- gallium(II) sulfide (GaS) (space group R-3m): r2SCAN+D4 formation energy from the elements -0.77 eV atom⁻¹; vs experiment: GaS (P63/mmc): formation enthalpy = -209.2 kJ/mol, or -1.0841 eV/atom (298 K)
- Mg2Cd3TeS4 (space group Cm): r2SCAN+rVV10 formation energy from the elements -1.05 eV atom⁻¹
- BiSbTe3 (space group R3m): HSE06+D3 formation energy from the elements -0.19 eV atom⁻¹
- Ga2Al4O9 (space group P-3c1): r2SCANh formation energy from the elements -2.92 eV atom⁻¹
- ThMg (space group Pm-3m): r²SCAN formation energy from the elements 0.09 eV atom⁻¹
- ScNbNi2Ge2 (space group R3m): r²SCAN formation energy from the elements -0.69 eV atom⁻¹
- ZnSn(BO3)2 (space group R-3): r2SCANh formation energy from the elements -2.22 eV atom⁻¹
- In2Zr3Te6 (space group C2/m), no spin: r²SCAN formation energy from the elements -0.82 eV atom⁻¹